1. TiN(100) (clean surface), reaction Ru(chd)(CO)3 → Ru(chd)(CO)2* + CO* (Ru(chd)(CO)3 = tricarbonyl(1,3-cyclohexadiene)ruthenium) at a full inhibitor layer of butanethiol (bound by BuSH → C4H9S* + ½ H2; 5.6 per nm²), supercell area of 1.78 nm²: rev-vdW-DF2//r2SCAN+rVV10 (remark: not checked against measurements; from a constrained structure, not a true saddle; the reference layer relaxed to a lower form) transition-state energy (relative to the separated reactants) 6.81 eV, shift of the transition-state energy by the inhibitor (inhibited less uninhibited surface, each at its best site) 7.27 eV
2. BPSG with an atomic ratio B:P:Si = 3:2:14 (modeled as Si<sub>28</sub>B<sub>6</sub>P<sub>4</sub>O<sub>75</sub>), reaction Si-O + NH3 → Si-NH2 + H-O of one molecule with one Si-O bond, search over bonds of this kind, lowest result: r2SCAN+rVV10 (remark: barely checked against measurements; the glass is a bond-switching model; probably about 0.2 eV too low, to judge by coupled cluster on molecules) transition-state energy (relative to the free gas and the empty glass) 0.10 eV
3. hydroxylated monoclinic ZrO2(-111), with 4.5 bridging OH per nm², reaction O-H* + Hf(NO3)4 → O-Hf(NO3)3* + HNO3, 1.33 nm² cell: optB88-vdW//r2SCAN+rVV10 (remark: r2SCAN+rVV10 missed its lab check on barriers; a higher saddle may lie on the way; a lower path may exist; the saddle may be that of another motion) transition-state energy (relative to the separated reactants) -1.89 eV
4. clean tungsten (110) surface, reaction C7H5O* + H2O → benzaldehyde + OH* at a full inhibitor layer of benzaldehyde (bound by benzaldehyde → C7H5O* + ½ H2; 2.0 per nm²), supercell area of 1.48 nm²: rev-vdW-DF2//r2SCAN+rVV10 (remark: r2SCAN+rVV10 missed its lab check on layers' densities and losses) transition-state energy (relative to the separated reactants) 0.04 eV, reaction energy (from the separated reactants to the adsorbed products) -1.25 eV, reaction energy (from the separated reactants to the separated products) 3.07 eV, reaction energy (from the separated reactants to the separated products, with the surface annealed) 2.75 eV, desorption energy of the gaseous product 4.32 eV
5. amorphous Si<sub>3</sub>N<sub>4</sub> with 4.3 NH<sub>2</sub> and 4.3 NH per 100 Å² of surface, reaction N-H* + HfCl4 → N-HfCl3* + HCl at a full inhibitor layer of dichlorodimethylsilane (bound by SiMe2Cl2 + H* → SiC2H6Cl* + HCl; 2.6 per nm²), supercell area of 1.16 nm²: rev-vdW-DF2//r2SCAN+rVV10 (remark: not checked against measurements; its edge-sharing tetrahedra may be unusually reactive; one patch of a glass that a learned potential made; the slab has a lower form) transition-state energy (relative to the separated reactants) 0.93 eV, activation barrier (from the adsorbed state) 1.46 eV, shift of the transition-state energy by the inhibitor (inhibited less uninhibited surface, each at its best site) 2.00 eV, reaction energy (from the separated reactants to the adsorbed products) 0.11 eV, reaction energy (from the separated reactants to the separated products) 0.43 eV
6. Si<sub>40</sub>O<sub>70</sub> model of amorphous SiOₓ with x = 1.75, reaction Si-O + NH3 → Si-NH2 + H-O of one molecule with one Si-O bond, a 1.63 Å bond chosen as representative, in a 144° Si–O–Si bridge, with 3 O and 1 Si on the attacked Si and 2 Si on the leaving O: rev-vdW-DF2 on r2SCAN+rVV10 geometries (remark: barely checked against measurements; the glass is a bond-switching model; probably about 0.2 eV too low, to judge by coupled cluster on molecules) transition-state energy (relative to the free gas and the empty glass) 2.01 eV, activation barrier (from the molecule's lowest state beside the bond) 2.50 eV
7. amorphous SiO<sub>2</sub> with 4.1 OH/nm², reaction O-[C4H12NSi]* + Hf(NO3)4 → O-Hf(NO3)3* + [C4H12NSi]NO3 at a full inhibitor layer of bis(dimethylamino)dimethylsilane (bound by SiMe2(NMe2)2 + H* → SiC4H12N* + C2H7N; 2.1 per nm²), supercell area of 1.45 nm²: rev-vdW-DF2//r2SCAN+rVV10 (remark: not checked against measurements; one patch of a glass that a learned potential made; the slab has a lower form) transition-state energy (relative to the separated reactants) 1.99 eV, activation barrier (from the adsorbed state) 2.44 eV, reaction energy (from the separated reactants to the adsorbed products) 0.47 eV, reaction energy (from the separated reactants to the separated products) 0.52 eV
8. hydroxylated m-HfO<sub>2</sub>(-111), OH_t = 2.3 nm⁻² and OH_br = 2.3 nm⁻² (t = terminal, br = bridging), reaction O-H* + ZrCl4 → O-ZrCl3* + HCl (first ligand exchange), surface supercell of 1.31 nm²: r2SCAN+rVV10 (remark: this method missed its lab check on barriers; a lower path may exist) transition-state energy (relative to the separated reactants) -1.88 eV, reverse barrier (from an intermediate) 1.05 eV
9. amorphous Al<sub>2</sub>O<sub>3</sub> with 7.2 OH/nm², reaction [C6H13S]* + Mo(CO)6 → [C6H13S]Mo(CO)5* + CO at a full inhibitor layer of hexanethiol (bound by HexSH + OH* → C6H13S* + H2O; 4.5 per nm²), less one molecule per cell,, supercell area of 1.11 nm²: optB88-vdW//r2SCAN+rVV10 (remark: not checked against measurements; one patch of a glass that a learned potential made; the slab has a lower form) transition-state energy (relative to the separated reactants) 1.62 eV, activation barrier (from the adsorbed state) 2.35 eV, reaction energy (from the separated reactants to the adsorbed products) 0.81 eV, reaction energy (from the separated reactants to the separated products) 0.81 eV
10. bare Cu(111), reaction [C6H5N]H* + RuO4 → [C6H5N]ORuO2(OH)* at a full inhibitor layer of aniline (bound by aniline → C6H6N* + ½ H2; 5.4 per nm²), 1.48 nm² cell: r2SCAN+rVV10 (remark: not checked against measurements) transition-state energy (relative to the separated reactants) 0.08 eV, activation barrier (from the adsorbed state) 0.72 eV, reaction energy (from the separated reactants to the adsorbed products) -1.51 eV
11. hydrogenated amorphous silicon carbide (SiC:H) with 42% H (modelled as Si40C44H60), reaction Si-Si + HF → Si-F + H-Si of one molecule with one Si-Si bond, at one 2.4 Å bond picked as typical, with the attacked Si bonded to 1 H, 1 C and 2 Si, and the leaving Si to 3 C and 1 Si at angles of 89°, 111° and 119° to the bond: rev-vdW-DF2 on r2SCAN+rVV10 geometries (remark: barely checked against measurements; the glass is a bond-switching model; other bonds change too; probably about 0.2 eV too low, to judge by coupled cluster on molecules; the highest of 2 saddles) transition-state energy (relative to the free gas and the empty glass) 1.48 eV, activation barrier (from the molecule's lowest state beside the bond) 1.91 eV
12. clean ruthenium (0001) surface, reaction Hf(NMe2)4 → Hf(NMe2)3* + NMe2* (Hf(NMe2)4 = tetrakis(dimethylamido)hafnium) at a full inhibitor layer of diethyl sulfide (bound by Et2S → C2H5S* + C2H5*; 2.5 per nm²), less one molecule per cell,, supercell area of 1.57 nm²: rev-vdW-DF2//r2SCAN+rVV10 (remark: not checked against measurements; the inhibitors move aside, over an unknown barrier; the top may be a constrained point on the way into the layer) transition-state energy (relative to the separated reactants) -0.34 eV, activation barrier (from the adsorbed state) 0.68 eV, shift of the transition-state energy by the inhibitor (inhibited less uninhibited surface, each at its best site) 2.22 eV
13. amorphous TiO<sub>2</sub> with 4.1 OH/nm², reaction O-H* + HfCl4 → O-HfCl3* + HCl at a full inhibitor layer of acetylacetone (enol) (bound by Hacac + OH* → C5H7O2* + H2O; 2.0 per nm²), supercell area of 1.46 nm²: r2SCAN+rVV10 (remark: not checked against measurements; one patch of a glass that a learned potential made) transition-state energy (relative to the separated reactants) -1.15 eV, activation barrier (from the adsorbed state) 0.78 eV, shift of the transition-state energy by the inhibitor (inhibited less uninhibited surface, each at its best site) 0.32 eV, reaction energy (from the separated reactants to the adsorbed products) -1.44 eV, reaction energy (from the separated reactants to the separated products) -0.99 eV
14. amorphous SiOCN with 11 at.% H (Si<sub>40</sub>O<sub>40</sub>N<sub>18</sub>C<sub>10</sub>H<sub>14</sub> model), reaction Si-N + HCl → Si-Cl + H-N of one molecule with one Si-N bond, for a single 1.72 Å bond selected for its low transition-state energy, attacked Si coordinated by 1 O and 3 N, leaving N by 1 H and 2 Si at 116° and 116° to that bond: rev-vdW-DF2 on r2SCAN+rVV10 geometries (remark: barely checked against measurements; the glass is a bond-switching model; probably about 0.2 eV too low, to judge by coupled cluster on molecules; the highest of 2 saddles; the attacked bond doesn't fully break) transition-state energy (relative to the free gas and the empty glass) -0.46 eV, activation barrier (from the molecule's lowest state beside the bond) 0.09 eV
15. clean molybdenum (110) surface, reaction [C4H9S]* + Mo(CO)6 → [C4H9S]Mo(CO)5* + CO at a full inhibitor layer of butanethiol (bound by BuSH → C4H9S* + ½ H2; 5.9 per nm²), supercell area of 1.54 nm²: optB88-vdW//r2SCAN+rVV10 (remark: not checked against measurements; a structure isn't fully relaxed; from a constrained structure, not a true saddle) transition-state energy (relative to the separated reactants) 5.08 eV, activation barrier (from the adsorbed state) 5.58 eV
16. amorphous WO3 with 4.1 OH per nm² (a model of tungsten's native oxide), reaction O-H* + Ru(tmm)(CO)3 → O-Ru(CO)3(tmm·H)* (Ru(tmm)(CO)3 = tricarbonyl(trimethylenemethane)ruthenium) at a full inhibitor layer of trimethoxy(propyl)silane (bound by Si(nPr)(OMe)3 + H* → SiC5H13O2* + CH4O; 2.0 per nm²), 1.46 nm² cell: rev-vdW-DF2//r2SCAN+rVV10 (remark: not checked against measurements; a structure isn't fully relaxed; from a constrained structure, not a true saddle; one patch of a glass that a learned potential made; other bonds change too; the true top may be higher) transition-state energy (relative to the separated reactants) 1.21 eV, activation barrier (from the adsorbed state) 1.70 eV, shift of the transition-state energy by the inhibitor (inhibited less uninhibited surface, each at its best site) 0.86 eV